Q: What does GFN1-xTB (tight binding) give for Nb<sub>3</sub>S<sub>2</sub> (I4/mmm) (remark: doubtful: it relaxed to a cell whose proportions differ from the given one's by over 8%)?
A: The lowest ω<sub>opt</sub>(Γ) (< 0 if imaginary) is -90.33 cm-1.

Task: estimate the SevenNet-0 (machine-learned potential) result for SrBi<sub>2</sub>Se<sub>6</sub> (P-31m).
Answer: lowest ω<sub>opt</sub>(Γ) (< 0 if imaginary) -94.71 cm-1

Q: What does PET-OMat-S (machine-learned potential) give for Fe<sub>4</sub>Pd<sub>4</sub>Co<sub>5</sub> (I4/m)?
A: The lowest ω<sub>opt</sub>(Γ) (< 0 if imaginary) is 81.92 cm-1.

Task: estimate the PET-OMat-S (machine-learned potential) result for MnNbZn<sub>4</sub> (F-43m).
Answer: lowest ω<sub>opt</sub>(Γ) (< 0 if imaginary) 79.76 cm-1

Q: What does PET-MAD-S 1.6 (machine-learned potential) give for MoAlO2 (R-3m)?
A: The lowest ω<sub>opt</sub>(Γ) (< 0 if imaginary) is 164.2 cm-1.

Task: estimate the SevenNet-l3i5 (machine-learned potential) result for AgCo<sub>2</sub>SbTe<sub>4</sub> (I-42m).
Answer: lowest ω<sub>opt</sub>(Γ) (< 0 if imaginary) 11.88 cm-1

Task: estimate the DFT (PBEsol) result for ordered Rb<sub>0.5</sub>K<sub>0.5</sub>PbP (P3m1).
Answer: lowest ω<sub>opt</sub>(Γ) (< 0 if imaginary) 28.43 cm-1

Task: estimate the PET-MAD-S 1.6 (machine-learned potential) result for Cd<sub>7</sub>Cu (Cmmm).
Answer: lowest ω<sub>opt</sub>(Γ) (< 0 if imaginary) 39.22 cm-1